A Hf_{i} center in monoclinic HfO2 (charge +3, spin 1/2, about C1 symmetry, nucleus: Hf with 7 O at 2.00 to 2.24 Å, 2.92 Å from the atom with the most spin) was studied in DD-PBE0 on HSE06 geometries, where its Voronoi spin population of the atom equals 0.031 electrons.

A nearest-neighbor P_{Si}–V_{C} pair in 4H-CSi (P63mc, hexagonal) (4H polytype, charge 0, spin 1/2, on the quasi-cubic site of C and the quasi-cubic site of Si, about Cs symmetry, nucleus: P with 3 C at 1.85 to 1.86 Å, part of the defect, 3.13 Å from the atom with the most spin) was studied in r2SCAN on HSE06 geometries, where its Voronoi spin population of the atom equals 0.027 electrons.

A nearest-neighbor C_{Si}–Zn_{Si} pair in Si-I (charge 0, spin 1, about C3v symmetry, nucleus: Si with 4 Si at 2.35 to 2.37 Å, 3.86 Å from the atom with the most spin, mean of 6 alike) was studied in HSE06 hybrid DFT, where its Voronoi spin population of the atom equals 0.035 electrons, its site-projected net spin of s character (PAW sphere) equals 0.002 electrons, its integrated p spin density inside the atomic PAW sphere equals 0.015 electrons and its d-projected spin magnetization within the atom's PAW sphere equals 0.001 electrons.

Within DD-PBE0 on HSE06 geometries, a F_{i} center in zinc-blende GeSi (F-43m, cubic) (an ordered alloy, charge 0, spin 1/2, about Cs symmetry, nucleus: Si with 4 Ge at 2.38 to 2.40 Å, 5.51 Å from the atom with the most spin, mean of 2 alike) (remark: this charge is never the stable one) is found to have a Voronoi spin population of the atom of 0.023 electrons.

A nearest-neighbor Ge_{Si}–O_{i} pair in quartz (O2Si) (P3221, trigonal) (charge -1, spin 1/2, about C1 symmetry, nucleus: Si with 5 O at 1.64 to 1.79 Å, 1.7 Å from the atom with the most spin) was studied in r2SCAN on HSE06 geometries, where its Voronoi spin population of the atom equals -0.015 electrons.

A B_{Si} center in β-N4Si3 (charge 0, spin 1/2, about Cs symmetry, nucleus: Si with 4 N at 1.72 to 1.81 Å, 1.81 Å from the atom with the most spin, mean of 2 alike) was studied in DD-PBE0 on HSE06 geometries, where its Voronoi spin population of the atom equals 0.001 electrons.

A Si_{Hf} center in HfO4Zr (Pc, monoclinic) (polar orthorhombic phase, Hf and Zr in alternate (001) planes, charge +1, spin 1/2, about C1 symmetry, nucleus: Hf with 7 O at 2.04 to 2.22 Å, 2.04 Å from the atom with the most spin) was studied in r2SCAN on HSE06 geometries, where its Voronoi spin population of the atom equals -0.017 electrons.

A V_{Si} center in N2OSi2 (Cmc21, orthorhombic) (charge -1, spin 1/2, about C1 symmetry, nucleus: Si with 2 O at 1.66 to 1.81 Å and 3 N at 1.81 to 2.01 Å, part of the defect, 3.55 Å from the atom with the most spin) was studied in HSE06 hybrid DFT (remark: this charge is never the stable one), where its Voronoi spin population of the atom equals 0.000 electrons.